{"compound": "GaP", "system": "point defect Co(Ga)", "method": "DD-RSH-CAM", "r_min(Co–P), charge state q = 0 [Å]": 2.36, "displacement of Co from the lattice site in charge state 0 [Å]": 0.02, "r_min(Co–P), charge state q = -1 [Å]": 2.36, "displacement of Co from the lattice site in charge state -1 [Å]": 0.03}
{"compound": "InP", "system": "point defect Co(In)", "method": "r²SCAN+rVV10", "r_min(Co–P), charge state q = +2 [Å]": 2.18, "displacement of Co from the lattice site in charge state +2 [Å]": 0.07, "r_min(Co–P), charge state q = 0 [Å]": 2.31, "displacement of Co from the lattice site in charge state 0 [Å]": 0.03, "r_min(Co–P), charge state q = -1 [Å]": 2.33, "displacement of Co from the lattice site in charge state -1 [Å]": 0.05}